1. CaFeO3 (P-1): r2SCAN+U nearest neighbours (Fe–O) 1.82 Å, nearest neighbours (Ca–O) 2.36 Å
2. FeNiIr2 (C2/m): r²SCAN nearest neighbours (Ni–Ir) 2.58 Å, nearest neighbours (Fe–Ir) 2.59 Å
3. Fe5ZnGa2 (I4/mmm): r²SCAN nearest neighbours (Fe–Fe) 2.58 Å, nearest neighbours (Fe–Ga) 2.58 Å, nearest neighbours (Zn–Ga) 2.58 Å
4. Ca3Au9Sb2 (Immm): r²SCAN nearest neighbours (Au–Au) 2.66 Å, nearest neighbours (Au–Sb) 2.79 Å, nearest neighbours (Ca–Au) 3.16 Å
5. Na2Y3(TeO3)4Cl3 (C2/c): r²SCAN nearest neighbours (Te–O) 1.87 Å, nearest neighbours (Na–O) 2.26 Å, nearest neighbours (Y–O) 2.30 Å, nearest neighbours (Na–Cl) 2.92 Å
6. Pd3B (Imm2): r²SCAN nearest neighbours (Pd–B) 2.13 Å
7. Rh5GaB2 (Immm): r²SCAN nearest neighbours (Rh–B) 2.12 Å, nearest neighbours (Rh–Ga) 2.74 Å
8. PdSb3Se6 (P21/m): r2SCAN+rVV10 nearest neighbours (Pd–Se) 2.52 Å, nearest neighbours (Sb–Se) 2.60 Å
9. C7H17NO2Si (P21): r2SCAN+rVV10 nearest neighbours (N–H) 1.03 Å, nearest neighbours (H–C) 1.09 Å, nearest neighbours (C–O) 1.25 Å, nearest neighbours (N–C) 1.51 Å, nearest neighbours (Si–C) 1.87 Å
10. Ba2Rh2Ga (R-3m): r2SCAN+rVV10 nearest neighbours (Rh–Ga) 2.57 Å, nearest neighbours (Ba–Rh) 3.06 Å
11. Ti4C2BiSb (P-6m2): r²SCAN nearest neighbours (Ti–C) 2.15 Å, nearest neighbours (Ti–Sb) 2.89 Å, nearest neighbours (Ti–Bi) 3.02 Å
12. Gd3Sc2S7 (Cm): r²SCAN nearest neighbours (Sc–S) 2.54 Å, nearest neighbours (Gd–S) 2.70 Å
13. SrMg2Zn (P4/nmm): r²SCAN nearest neighbours (Mg–Zn) 2.87 Å, nearest neighbours (Sr–Zn) 3.26 Å
14. YbAl3AmO7 (Cmm2): r²SCAN nearest neighbours (Al–O) 1.73 Å, nearest neighbours (Yb–O) 2.36 Å, nearest neighbours (Am–O) 2.47 Å
15. Fe2ScOsO8 (Cmmm): r2SCAN+U nearest neighbours (Os–O) 1.86 Å, nearest neighbours (Fe–O) 1.93 Å, nearest neighbours (Sc–O) 2.02 Å
16. CaIrB (P-6m2): r²SCAN nearest neighbours (Ir–B) 2.07 Å, nearest neighbours (Ca–Ir) 3.07 Å